{"compound": "amorphous In-Ga-Zn oxide (In:Ga:Zn = 10:1:1)", "system": "In atom (bonded to 5 O; 3.46 Å from the defect) at an O vacancy with one H 2.5 Å away (charge -1; as H on metal; the missing O was bonded to 2 In and 1 Ga; the metals nearest to the vacant site are In at 1.4 Å, Ga at 1.6 Å, In at 2.2 Å, In at 3.2 Å and In at 3.5 Å)", "method": "LAK on r2SCAN geometries", "remark": "such values missed their lab check, which had only other elements; a learned potential made the glass; metals trap two of the electrons, and in HSE06 such forms are almost never as stable as charge +1", "C_Q(¹¹⁵In) [MHz]": 210}
{"compound": "amorphous In-Ga oxide (In:Ga = 1:2)", "system": "In atom (bonded to 6 O at 2.12 to 2.35 Å), defect-free, quenched sample 4", "method": "r2SCAN with semicore states", "remark": "such values missed their lab check, which had only other elements; a learned potential made the glass", "C_Q(¹¹⁵In) [MHz]": -238}
{"compound": "non-crystalline In–Ga–Zn oxide with [In]:[Ga]:[Zn] = 3:2:1", "system": "In atom (bonded to 6 O at 2.07 to 2.54 Å), defect-free, quenched sample 4", "method": "r2SCAN with semicore states", "remark": "such values missed their lab check, which had only other elements; a learned potential made the glass", "C_Q(¹¹⁵In) [MHz]": -204}
{"compound": "indium zinc oxide (amorphous, 1 In per 1 Zn)", "system": "In atom (bonded to 6 O; 3.23 Å from the defect) at interstitial H (charge -1; as H on metal; nearest metals In at 1.9 Å, In at 2.0 Å, In at 2.6 Å, In at 3.2 Å and In at 3.5 Å)", "method": "LAK on r2SCAN geometries", "remark": "such values missed their lab check, which had only other elements; a learned potential made the glass; usually not the lowest form at this charge", "C_Q(¹¹⁵In) [MHz]": 229}
{"compound": "non-crystalline In–Ga–Zn oxide with [In]:[Ga]:[Zn] = 4:1:1", "system": "In atom (bonded to 6 O; to 5 O without the defect; 3.78 Å from the defect) at an O vacancy (charge +2; the missing O was bonded to 2 In and 1 Zn; nearest metals In at 2.3 Å, Zn at 2.4 Å, In at 2.6 Å, Zn at 2.9 Å and In at 3.1 Å)", "method": "HSE06 on r2SCAN geometries", "remark": "such values missed their lab check, which had only other elements; a learned potential made the glass", "C_Q(¹¹⁵In) [MHz]": -244}
{"compound": "indium zinc oxide (amorphous, 2 In per 1 Zn)", "system": "In atom (bonded to 5 O at 2.05 to 2.32 Å), defect-free, quenched sample 4", "method": "LAK on r2SCAN geometries", "remark": "such values missed their lab check, which had only other elements; a learned potential made the glass", "C_Q(¹¹⁵In) [MHz]": 318}
{"compound": "indium gallium oxide (amorphous, 1 In per 1 Ga)", "system": "In atom (bonded to 5 O at 2.11 to 2.18 Å), defect-free, quenched sample 5", "method": "LAK on r2SCAN geometries", "remark": "such values missed their lab check, which had only other elements; a learned potential made the glass", "C_Q(¹¹⁵In) [MHz]": 202}
{"compound": "indium gallium oxide (amorphous, 2 In per 1 Ga)", "system": "In atom (bonded to 5 O; 3.87 Å from the defect) at an O vacancy holding two H (charge 0; as two H on metals; the missing O was bonded to 4 In; nearest metals In at 2.2 Å, In at 2.2 Å, In at 2.3 Å, In at 2.4 Å and Ga at 3.7 Å)", "method": "r²SCAN", "remark": "such values missed their lab check, which had only other elements; a learned potential made the glass", "C_Q(¹¹⁵In) [MHz]": -138, "asymmetry ηQ of the quadrupole coupling tensor": 0.35}
{"compound": "indium zinc oxide (amorphous, 5 In per 1 Zn)", "system": "In atom (bonded to 6 O at 2.04 to 2.39 Å), defect-free, quenched sample 5", "method": "r2SCAN with semicore states", "remark": "such values missed their lab check, which had only other elements; a learned potential made the glass", "C_Q(¹¹⁵In) [MHz]": -350}
{"compound": "non-crystalline In–Ga–Zn oxide with [In]:[Ga]:[Zn] = 3:1:2", "system": "In atom (bonded to 5 O; 3.25 Å from the defect) at an O vacancy holding one H (charge +1; as H on metal; the missing O was bonded to 1 In and 2 Zn; nearest metals Zn at 1.9 Å, Zn at 2.0 Å, In at 2.1 Å, In at 3.3 Å and Ga at 3.4 Å)", "method": "HSE06 on r2SCAN geometries", "remark": "such values missed their lab check, which had only other elements; a learned potential made the glass", "C_Q(¹¹⁵In) [MHz]": -194}
{"compound": "non-crystalline In–Ga–Zn oxide with [In]:[Ga]:[Zn] = 3:1:1", "system": "In atom (with a share of the trapped electrons; neighbours O at 2.14, 2.18, 2.22 and 2.23 Å; nearest metal Ga at 2.60 Å; 2.26 Å from the defect) at an O vacancy holding one H (charge -1; as H on metal; the missing O was bonded to 3 In and 1 Zn; nearest metals In at 2.0 Å, Zn at 2.2 Å, In at 2.3 Å, In at 2.3 Å and Ga at 3.0 Å)", "method": "r²SCAN", "remark": "such values missed their lab check, which had only other elements; a learned potential made the glass; it may ionize in a larger cell; metals trap two of the electrons, and in HSE06 such forms are almost never as stable as charge +1; includes a lasting rearrangement of the glass", "C_Q(¹¹⁵In) [MHz]": -237, "asymmetry ηQ of the quadrupole coupling tensor": 0.12}
{"compound": "amorphous In-Ga-Zn oxide (In:Ga:Zn = 1:1:4)", "system": "In atom (bonded to 5 O at 2.04 to 2.25 Å), defect-free, quenched sample 6", "method": "LAK on r2SCAN geometries", "remark": "such values missed their lab check, which had only other elements; a learned potential made the glass; the sign means little, as η is near 1", "C_Q(¹¹⁵In) [MHz]": -266}
{"compound": "non-crystalline In–Ga–Zn oxide with [In]:[Ga]:[Zn] = 1:4:1", "system": "In atom (bonded to 6 O; 3.94 Å from the defect) at an O vacancy holding one H (charge +1; as H on metal; the missing O was bonded to 2 Ga; nearest metals Ga at 1.8 Å, Ga at 2.4 Å, Zn at 2.7 Å, Ga at 2.9 Å and Zn at 3.0 Å)", "method": "HSE06 on r2SCAN geometries", "remark": "such values missed their lab check, which had only other elements; a learned potential made the glass", "C_Q(¹¹⁵In) [MHz]": 269}
{"compound": "non-crystalline In–Ga–Zn oxide with [In]:[Ga]:[Zn] = 2:1:1", "system": "In atom (with a share of the trapped electrons; neighbours O at 2.18, 2.22, 2.24 and 2.34 Å; nearest metal In at 2.88 Å; 2.0 Å from the defect) at an O vacancy holding one H (charge -1; as H on metal; the missing O was bonded to 3 In and 1 Zn; nearest metals Zn at 1.7 Å, In at 1.9 Å, In at 2.0 Å, In at 2.4 Å and Ga at 3.7 Å)", "method": "r²SCAN", "remark": "such values missed their lab check, which had only other elements; a learned potential made the glass; it may ionize in a larger cell; metals trap two of the electrons, and in HSE06 such forms are almost never as stable as charge +1", "C_Q(¹¹⁵In) [MHz]": -185, "asymmetry ηQ of the quadrupole coupling tensor": 0.45}
{"compound": "non-crystalline In–Ga–Zn oxide with [In]:[Ga]:[Zn] = 2:3:1", "system": "In atom (bonded to 6 O; 3.86 Å from the defect) at interstitial H (charge +1; as a hydroxyl; nearest metals In at 2.5 Å, In at 2.6 Å, In at 2.8 Å, In at 2.9 Å and Ga at 3.1 Å)", "method": "HSE06 on r2SCAN geometries", "remark": "such values missed their lab check, which had only other elements; a learned potential made the glass", "C_Q(¹¹⁵In) [MHz]": 237}
{"compound": "indium gallium oxide (amorphous, 3 In per 1 Ga)", "system": "In atom (bonded to 5 O at 2.05 to 2.26 Å), defect-free, quenched sample 8", "method": "r2SCAN with semicore states", "remark": "such values missed their lab check, which had only other elements; a learned potential made the glass", "C_Q(¹¹⁵In) [MHz]": -126}
{"compound": "a-In2O3", "system": "In atom (with a share of the trapped electrons; neighbours O at 2.09, 2.09, 2.14 and 2.63 Å; nearest metal In at 2.88 Å; 2.19 Å from the defect) at an O vacancy (charge 0; the missing O was bonded to 4 In; nearest metals In at 1.7 Å, In at 2.2 Å, In at 2.3 Å, In at 2.6 Å and In at 3.8 Å)", "method": "r²SCAN", "remark": "such values missed their lab check, which had only other elements; a learned potential made the glass; it may ionize in a larger cell; includes a lasting rearrangement of the glass", "C_Q(¹¹⁵In) [MHz]": 224, "asymmetry ηQ of the quadrupole coupling tensor": 0.75}
{"compound": "InGaZnO4 (amorphous, quench rate = 270 K/ps)", "system": "In atom (bonded to 5 O; 2.68 Å from the defect) at two interstitial H from a split H2 (charge 0; as one H on metal and a hydroxyl; the metals nearest to either H are Zn at 1.7 Å, In at 2.1 Å, Zn at 2.5 Å, Zn at 2.5 Å and In at 2.7 Å)", "method": "LAK on r2SCAN geometries", "remark": "such values missed their lab check, which had only other elements; a learned potential made the glass; the sign means little, as η is near 1", "C_Q(¹¹⁵In) [MHz]": -355}
{"compound": "indium zinc oxide (amorphous, 1 In per 2 Zn)", "system": "In atom (bonded to 4 O; to 5 O without the defect; 3.53 Å from the defect) at interstitial H (charge +1; as a hydroxyl; nearest metals Zn at 2.3 Å, In at 2.5 Å, In at 2.6 Å, In at 2.8 Å and In at 2.9 Å)", "method": "HSE06 on r2SCAN geometries", "remark": "such values missed their lab check, which had only other elements; a learned potential made the glass", "C_Q(¹¹⁵In) [MHz]": -163}